First-principles data

## α-tin(II) oxide, B$_{i}$
r2SCAN+rVV10 with HSE06 band edges + a hydrogenic model with r2SCAN's band mass results
remark: an unsure finite-size correction; a lower state may be missing; this method missed its lab check
(+/0) thermodynamic transition level above the valence band edge: 0.26 eV
(+/0) thermodynamic transition level below the conduction band edge: 0.01 eV

## wurtzite Al$_{0.86}$Sc$_{0.14}$N(0001) capacitor with short-circuited Cu(111) electrodes, thickness 8 cation layers, zigzag-chain ordering of the minority cation, fcc-Cu strained to the film's in-plane lattice, single domain, abrupt interfaces, P pointing from the first layer to the last
r2SCAN+rVV10 results
remark: not checked against measurements
out-of-plane polar off-centering of cations relative to anions in cation plane 1: 0.54 Å
out-of-plane polar off-centering of cations relative to anions in cation plane 2: 0.55 Å
out-of-plane polar off-centering of cations relative to anions in cation plane 3: 0.55 Å
out-of-plane polar off-centering of cations relative to anions in cation plane 4: 0.55 Å
out-of-plane polar off-centering of cations relative to anions in cation plane 5: 0.55 Å
out-of-plane polar off-centering of cations relative to anions in cation plane 6: 0.55 Å

## N-N bond scission in adsorbed N$_2$ to give 2 N* on Ru(10$\bar{1}$1)
non-spin-polarized r2SCAN+rVV10//rev-vdW-DF2 results
remark: the same calculation in rev-vdW-DF2 missed its lab check; these minima needn't be the lowest
forward reaction barrier relative to the local minimum directly before the TS: 0.890 eV
reverse barrier from the local minimum just after the transition state: 1.905 eV

## CH$_2$CH* decomposition to CH$_2$* + CH* on an Ni-terminated δ-Ni$_2$Si(100) slab with axes labelled so that b < a < c
harmonic transition-state theory on RPBE//rev-vdW-DF2 results
log10(k$_f$/s⁻¹) at 200 °C: -1.3
log10(k$_f$/s⁻¹) at 300 °C: 1.1
log10(k$_f$/s⁻¹) at 400 °C: 2.9
base-10 logarithm of the per-site reverse rate constant in s⁻¹ at 300 °C and unit coverages: 8.7

## Si(001)-(2×1):H, reaction H* + H* → H2(g) (recombinative desorption) with one atom from each of two neighbouring top atoms that aren't dimerised (SiH-H and GeH-H), periodic surface cell, 2.36 nm²
HSE06-D3(BJ)//r2SCAN+rVV10 results
remark: r2SCAN+rVV10 missed its lab check on barriers; a lower path may exist
E$_a$: 2.37 eV
reverse activation energy from the adsorbed products: 2.34 eV

## interstitial O solute at the Σ9 symmetric tilt grain boundary with boundary plane (221) and tilt axis [1$\bar{1}$0] in the CsCl-type phase of NiAl, GB solute coverage = 4.06 atoms nm⁻²
LAK + Landauer transport results
remark: the same calculation in r2SCAN missed its lab check on pure metals' clean boundaries; a lower structure may exist; may not be converged
additional specific resistance due to the solute: 0.020 fΩ m²
Sharvin-corrected specific resistance: 1.20 fΩ m²
⟨R⟩, average electron reflection probability: 55.9 %
specific Landauer conductance (per unit area): 0.4669 ×10¹⁵ S/m²

## (101) surface of α-cristobalite SiO$_2$ at a coverage of 4.9 NH$_2$ nm⁻², reaction N-H* + MoCl5 → N-MoCl4* + HCl, simulation cell cross-section 1.63 nm²
rev-vdW-DF2//r2SCAN+rVV10 results
remark: not checked against measurements; the slab has a lower form; the surface is metastable, as it has a lower form
overall reaction energy, separated reactants to separated products: -0.35 eV
annealed-surface reaction energy, separated reactants to separated products: -0.97 eV

## oxygen vacancy near the a-Al$_2$O$_3$/a-InGaZnO$_4$ interface, 0.6 Å into the amorphous Al2O3 from interface 1, total charge +1, reaction: H in the O vacancy → the vacancy + H on a nearby anion
DFT (r2SCAN) results
remark: one path at one site in one model; may include a change elsewhere in the stack; the products have a lower arrangement; only H's modes are counted; not checked against measurements
zero-point energy of the transition state minus that of the reactant state, with hydrogen: -0.079 eV
zero-point energy contribution to the forward reaction barrier for deuterium: -0.056 eV
ZPE correction to the reverse activation energy (H): -0.190 eV
zero-point vibrational energy correction to the reverse activation barrier, deuterium isotope: -0.135 eV
ZPE correction to the reaction energy (H): 0.111 eV
reaction-energy shift from zero-point motion for ²H: 0.079 eV

## Si dangling bond (backed by two Ge and one Si) with Al in place of the Si near the interface of HfO2/SiO2 on Si0.75Ge0.25(001) strained to Si, in Si$_{0.75}$Ge$_{0.25}$, 0.6 Å from interface 4 (lower (001) face of Si$_{0.75}$Ge$_{0.25}$, against SiO$_2$)
HISS results
remark: one site in one model; the defect moves or rebonds away from this site; the same calculation in HSE06 missed its lab check
(0/-2) charge transition level above the VBM of Si$_{0.75}$Ge$_{0.25}$: 0.58 eV

## Al(CH$_3$CH(CH$_2$)CH$_3$)(CH$_3$)(ad) dissociation to Al(CH$_3$)(ad) + CH$_3$CH(CH$_2$)CH$_3$(ad) over Al$_3$Ti(110) (Al termination)
optB88-vdW//rev-vdW-DF2 results
remark: the same calculation in rev-vdW-DF2 missed its lab check; no saddle, as the path falls straight to the products
proposed-path barrier height above the adsorbed initial state: 0.04 eV

## Ca/Ge co-substituted wurtzite GaN with cation-site fractions of 25% Ca and 25% Ge, fully relaxed, single Ga$_{24}$Ca$_{12}$Ge$_{12}$N$_{48}$ SQS, single domain
DFT (LDA) results
remark: not checked against measurements
elastic modulus C11: 237 GPa
elastic modulus C12: 119 GPa
elastic modulus C13: 106 GPa
elastic modulus C33: 241 GPa
elastic modulus C44: 67 GPa

## Ge-H oxidation of GeH(GeH$_3$)$_2$-H (Ge cluster model) by H$_2$O$_2$(aq), no further explicit waters, etchant at 1 mol/L, one-step oxidation
ωB97M-V/SMD//B3LYP-D4 results
remark: this method missed its lab check
electronic energy of the pre-reaction complex with respect to the separated reactants: -15.6 kJ mol⁻¹
E$_{elec}$(PC) rel. to isolated reactants: -386.4 kJ mol⁻¹

## bare W(110), (cyclopentadienyl)tris(dimethylamido)hafnium adsorbed on a full inhibitor layer of methanethiol (bound by MeSH → CH3S* + ½ H2; 8.1 per nm²), less one molecule per cell,, 1.48 nm² cell
optB88-vdW//r2SCAN+rVV10 results
remark: not checked against measurements; the reference layer relaxed to a lower form
molecular adsorption energy (negative if bound): -0.87 eV

## a-Si$_2$N$_2$O, reaction Si-O + HF → Si-F + H-O of one molecule with one Si-O bond, mean of representative bonds, n = 3
r2SCAN on r2SCAN+rVV10 geometries results
remark: the same calculation in r2SCAN+rVV10 missed its lab check on reaction energies; a learned potential made the glass; at some sites the attacked bond doesn't fully break
ΔE$_{rxn}$ (vs. free molecule + empty glass, negative = favourable): 1.27 eV

## amorphous InGaZnO_x (In/Ga/Zn molar ratio 3/2/1), O atom (neighbours Ga at 1.89 Å (which has 3 O), Zn at 1.93 Å (4 O), In at 2.11 Å (5 O); 3.18 Å from the defect) at an O vacancy (charge 0; the missing O was bonded to 2 In, 1 Ga and 1 Zn; nearest metals Zn at 1.7 Å, Ga at 1.7 Å, In at 2.6 Å, In at 3.0 Å and In at 3.7 Å)
HSE06 on r2SCAN geometries results
remark: such values missed their lab check; a learned potential made the glass
nuclear quadrupole coupling constant C_Q of ¹⁷O: 5.82 MHz
asymmetry parameter η of the electric field gradient tensor: 0.69

## Ca/Mo co-doped tetragonal HfO$_2$ (P42/nmc) with 6.25% Ca and 6.25% Mo on the cation sites, fully relaxed, single Hf$_{28}$Ca$_2$Mo$_2$O$_{64}$ SQS
r2SCAN+rVV10 results
remark: the tetragonal cell is distorted, and is tetragonal only on average
effective coordination number of Ca: 7.5
mean bond distance of Ca to its bonded neighbours: 2.349 Å
effective coordination number of Hf: 6.6
mean bond distance of Hf to its bonded neighbours: 2.134 Å
effective coordination number of Mo: 4.3
mean bond distance of Mo to its bonded neighbours: 1.822 Å

## zincblende aluminium antimonide, P$_{Sb}$, charge state 0, 1×10²⁰ defects per cm³
PBEsol (partly with r2SCAN force constants) + T-matrix and Boltzmann transport results
remark: the same calculation in r2SCAN missed its lab check
decrease in the lattice contribution to the thermal conductivity at room temperature: 37 %
additional thermal resistivity at room temperature: 14 m K/kW

## gas-phase dissociative electron attachment e⁻ + GaMe(OMe) → Ga(OMe) + CH3⁻
ωB97M-V//ωB97X-D3(BJ) results
remark: not checked against measurements
E$_{th}$ (thermochemical, 0 K): 0.80 eV

## amorphous Ta2O5 with 4.7 OH per nm², reaction [C2H5O]* + Hf(NMe2)4 → NMe2* + [C2H5O]Hf(NMe2)3 (Hf(NMe2)4 = tetrakis(dimethylamido)hafnium) at a full inhibitor layer of ethanol (bound by EtOH + OH* → C2H5O* + H2O; 4.7 per nm²), less one molecule per cell,, 1.27 nm² cell
rev-vdW-DF2//r2SCAN+rVV10 results
remark: not checked against measurements; in the adsorbed product the ligand only bridges to the surface; one patch of a glass that a learned potential made; the slab has a lower form
final-state energy with products adsorbed, relative to reactants at infinite separation: -1.42 eV

## dissociation of MoO(HCl)(NH)* into MoO(NH)* and HCl* on Mo/N-terminated β-Mo$_2$N(001)
optB88-vdW//rev-vdW-DF2 results
remark: the same calculation in rev-vdW-DF2 missed its lab check; the barrier may be far too high, as the path may not begin at the reactant's lowest pose; only an estimate, as no saddle converged
activation energy (E$_a$) relative to the adsorbed reactant state: 0.93 eV

## bare anatase TiO$_2$ (101) slab, etch step CF4(g) → CF3 (on 1 O) + F (on 1 Ti) (CF4 breaking its C-F bond), 1.16 nm^2 surface supercell
r2SCAN+rVV10 results
change in zero-point energy from the adsorbed state to the transition state: -0.05 eV
ZPE correction to E$_{TS}$ (referenced to separated reactants): -0.03 eV
zero-point vibrational energy correction to the adsorption energy before reaction: 0.02 eV
reaction ZPE change, ΔZPE_rxn (product minus separated reactants): 0.02 eV

## gaseous LaF3⁻, doublet, anion of: lanthanum trifluoride
ωB97X-D3(BJ) results
zero-point energy: 0.106 eV

## free-standing (001) slab of monoclinic (P21/c) HfO$_2$ with 6 cation layers, 2 O per face in a 26 Å² surface unit cell, each replaced with 2 F
r2SCAN+rVV10 results
remark: not checked against measurements
cation layer 1 effective coordination number (layers numbered from the surface, mean of top and bottom): 6.5
cation layer 2 effective coordination number (layers numbered from the surface, mean of top and bottom): 6.8
cation layer 3 effective coordination number (layers numbered from the surface, mean of top and bottom): 6.8

## the gas-phase dissociative ionization e⁻ + AlH2(iBu) → AlH(iBu)⁺ + H + 2 e⁻
ωB97M-V//ωB97X-D3(BJ) results
remark: not checked against measurements
E$_{th}$ (thermochemical, 0 K): 9.63 eV